Simulation summary

Crystal	Symmetry	Case	Theory	Remark	Formation energy per atom [eV per atom]	measured
RbGeBr2I	P4/mmm	-	PBE+D3(BJ)	-	-1.23	-
hexagonal Hf₂PbZr₃	No. 187	-	PET-OMat-S (machine-learned potential)	-	-0.03	-
MoSn2S6	C2/m	-	rev-vdW-DF2	-	-0.51	-
hexagonal HfMn	No. 187	-	DFT-PBE	-	0.24	-
tetragonal Al₂LaO₆Sc	No. 123	-	DFT-PBE	-	-3.05	-
rhombohedral Ge₂SbScTe₅	No. 160	-	rev-vdW-DF2	-	-0.39	-
rhombohedral As₂Ga₄InP₃	No. 160	-	DFT-PBEsol	-	-0.31	-
wurtzite carborundum	-	-	PBE+D3(BJ)	-	-0.32	SiC (3C, F-43m): formation enthalpy -62.7 kJ/mol (298 K)
monoclinic GdK₃O₈P₂	No. 11	-	PBE+U	-	-2.98	-
BiAlO3	R-3c	-	PBE+D3	doubtful: it includes the strain energy of another functional's geometry	-2.31	-
hexagonal AuCuGa₂O₄	No. 187	-	MACE-MPA-0 (machine-learned potential)	-	-1.37	-
tetragonal Hf₂O₆PbSr	No. 123	-	DFT (LDA)	doubtful: it includes the strain energy of another functional's geometry	-3.23	-
monoclinic AlBGaSb₃	No. 8	-	DFT (LDA)	-	0.28	-
trigonal GeSi₅	No. 156	-	SevenNet-0 (machine-learned potential)	-	0.00	-
trigonal Cr₂MoN₄W	No. 156	-	DFT (r2SCAN)	doubtful: it includes the strain energy of another functional's geometry	-0.45	-
hexagonal tin antimonide	No. 187	-	DFT (LDA)	-	0.10	-
RuNiAg	Fmm2	-	DFT-PBE	-	0.44	-
trigonal CGe₂SnV₂	No. 156	-	r2SCAN+rVV10	-	0.42	-
tetragonal HgLi₄Na₂Pb	No. 123	-	SCAN	-	-0.33	-
hexagonal FeSb₃Sc₅	No. 193	-	DFT-PBE	-	-0.67	-
orthorhombic AlInN₂	No. 26	-	PET-OMat-S (machine-learned potential)	-	-0.68	-
orthorhombic CdO₃V	No. 63	-	vdW-DF	doubtful: it includes the strain energy of another functional's geometry	-2.16	-
trigonal AgOSSb	No. 156	-	MACE-MPA-0 (machine-learned potential)	-	-0.30	-
NbSSe₃W	-	two-dimensional (2D) nanosheet	PET-OMat-S (machine-learned potential)	-	-0.77	-